First-principles data

unsupported monoclinic θ-Al2O3(100) film (C2/m, 6 cation layers), p(2×1), on each face 1 O each exchanged for 2 Cl per 33 Å² cell, hkl on a = 11.8, b = 2.9, c = 5.6 Å by one-shot HSE06 on r2SCAN+rVV10 orbitals and geometries (remark: not checked against measurements; the k-mesh can miss a band edge) → depth of the bulk conduction band minimum below the mean vacuum level of the two faces 3.85 eV
bare GaN(10-10), C atom (bonded to O and W; one of 5 alike) of intact adsorbed W(CO)6, coverage 1.01 per nm² by r2SCAN ΔSCF on r2SCAN+rVV10 geometries (remark: its lab check passed, but had no case like this; at best metastable, as a reacted form is lower; less sure, as electrons probably drifted into a level that the hole pulls down) → binding energy Eb of the carbon 1s level with respect to the vacuum level of the surface without adsorbates (calibrated to one measured line) 291.98 eV
Zr_Rh at the Σ3 (111)[1-10] STGB in CsCl-type RhAl, area per solute atom of 0.61 nm² by DFT-r2SCAN (remark: not checked against measurements) → energy of the solute at its most stable segregation site minus that on a substitutional site in bulk RhAl -2.45 eV
beta-silicon carbide, Zn_Si, net magnetization 2 μB (q = 0), 1 μB (q = -1) by DFT-r2SCAN (remark: such energies were too low in their lab check) → vertical emission energy for radiative electron capture at charge state 0 0.94 eV, vertical absorption energy for exciting a valence band electron to the defect at charge 0 0.79 eV
α-Ga2O3:Sn (R-3c) with 1.56% of Ga replaced by Sn (6.5 × 10^20 cm^-3), neutral dopants arranged periodically, fixed undoped r2SCAN cell, without spin-orbit interaction by LAK on r2SCAN geometries (remark: not checked against measurements) → ratio of doped to pristine band group velocity at the Fermi level, with supercell folding corrected for 0.99, Fermi-surface spectral weight of the unfolded band 97 %, relative Sn weight in the band's Fermi-surface states 3.2 %, projected weight of the undoped band on the atom to be replaced, at the Fermi surface 0.9 %
I-covered Al(100) at a coverage of 0.8 I atoms/nm², starting from the clean surface, cell area 1.27 nm² by rev-vdW-DF2//r2SCAN+rVV10 (remark: r2SCAN+rVV10 missed its lab check on level shifts) → φ 4.50 eV, work function change upon surface modification 0.06 eV
hydroxylated α-cristobalite SiO2(101) with 4.9 single silanols per nm², reaction O-ZnCl* + H → O-Zn* + HCl (ligand's removal by a hydrogen atom; following O-H* + ZnCl2 → O-ZnCl* + HCl; the grafted Zn is bonded to one O and one OH of the surface), surface supercell of 1.63 nm² by transition-state theory on HSE06-D3(BJ)//r2SCAN+rVV10 (remark: not checked against measurements) → log10 of the number of barrier crossings per second per free site from the gas at 1 Torr, 100 °C -1.7, log10 of the number of barrier crossings per second per free site from the gas at 1 Torr, 200 °C -0.1, log10 of the number of barrier crossings per second per free site from the gas at 1 Torr, 300 °C 0.8, log10 of the number of barrier crossings per second per free site from the gas at 1 Torr, 400 °C 1.5
gas-phase dissociative ionization e⁻ + AsCl2(OtBu) → AsCl2 + OtBu⁺ (rearranged) + 2 e⁻ by CCSD(T)//ωB97X-D3(BJ) (remark: not checked against measurements) → 0 K thermochemical limit for the reaction 9.17 eV
O-vacancy–S complex near the SiO2/Si0.5Ge0.5(001) interface (Si0.5Ge0.5 strained to Si), 0.3 angstroms inside the Si0.5Ge0.5 from interface 1 by DFT-HSE06 (remark: one site in one model) → net spin moment of the cell at charge 0 0.00 Bohr magnetons, shortest bond length of the S atom, to Si, charge state 0 2.121 Å, IAO partial charge on S (charge state 0) -0.37 e
rutile germanium dioxide (P42/mnm), Ni_Ge, in the q = 0 charge state by DFT-r2SCAN (remark: such values missed their lab check) → initial-state O 1s core-level binding-energy shift relative to the perfect crystal, averaged over 6 atoms 1.9 Å from the defect center 0.19 eV, initial-state Ge 2p core-level binding-energy shift relative to the perfect crystal, averaged over 2 atoms 2.9 Å from the defect center -0.10 eV, initial-state O 1s core-level binding-energy shift relative to the perfect crystal, averaged over 4 atoms 3.4 Å from the defect center -0.02 eV, initial-state Ge 2p core-level binding-energy shift relative to the perfect crystal, averaged over 3 atoms 3.4 Å from the defect center -0.02 eV
Ti5Si3 (P63/mcm), Mg on Si's site by optB86b-vdW on r2SCAN geometries (remark: not checked against measurements) → heat of solution of magnesium (references: bulk Mg and bulk Si) 3.52 eV
H2O2 adsorbed on Rh(111) precovered with 2.5 Me-amd per nm², 1.57 nm² cell, Me-amd: N,N'-dimethylacetamidinate by RPBE//rev-vdW-DF2 (remark: the same calculation in rev-vdW-DF2 missed its lab check on clean surfaces) → adsorption energy ΔE_ads (exothermic negative) -0.16 eV